Formula  Space group  Case  Method  Remark  Result
TiMoCN  #119  -  DFT-HSE06  -  D(E) averaged from about 0.2 eV below to about 0.2 eV above E_F 0.444 states/eV per atom
W4CuAl3  #156  -  MN12-L  -  D(E) averaged from about 0.2 eV below to about 0.2 eV above E_F 0.540 states/eV per atom
CoB (cobalt monoboride)  #62  shear strain of +3% between the [001] and [010] directions  WC  -  D(E) averaged from about 0.2 eV below to about 0.2 eV above E_F 0.216 states/eV per atom
Mo4Al3  #191  -  HSEsol  -  D(E) averaged from about 0.2 eV below to about 0.2 eV above E_F 0.466 states/eV per atom
L11 CuNi  R-3m  -  r²SCAN+rVV10  -  D(E) averaged from about 0.2 eV below to about 0.2 eV above E_F 0.782 states/eV per atom; average band velocity magnitude at E_F 4.035 10⁵ m/s; DOS spin polarization near E_F -52.67 %; highest spin moment of any atom 0.453 μB
CrMn2Ni  #123  uniaxial strain ∥ [100]: +1.5%, transverse dimensions constant  optB88-vdW  doubtful  D(E) averaged from about 0.2 eV below to about 0.2 eV above E_F 0.945 states/eV per atom; average band velocity magnitude at E_F 2.261 10⁵ m/s; DOS spin polarization near E_F -20.07 %; highest spin moment of any atom 3.150 μB
ZrTa3Si2  #42  -  r²SCAN+SOC  -  D(E) averaged from about 0.2 eV below to about 0.2 eV above E_F 0.555 states/eV per atom
NiPtAl2  #123  -  DFT-HSE06  -  D(E) averaged from about 0.2 eV below to about 0.2 eV above E_F 0.321 states/eV per atom; average band velocity magnitude at E_F 8.562 10⁵ m/s
Mg4IrCuIn2  #187  -  SG4  -  D(E) averaged from about 0.2 eV below to about 0.2 eV above E_F 0.367 states/eV per atom
MgNi4Sb  #216  -  DFT (LDA)  -  D(E) averaged from about 0.2 eV below to about 0.2 eV above E_F 0.858 states/eV per atom
La5SbP4  #71  -  r²SCAN+SOC  -  D(E) averaged from about 0.2 eV below to about 0.2 eV above E_F 0.072 states/eV per atom
V5RuSi2  #115  -  DFT (LDA)  -  D(E) averaged from about 0.2 eV below to about 0.2 eV above E_F 0.516 states/eV per atom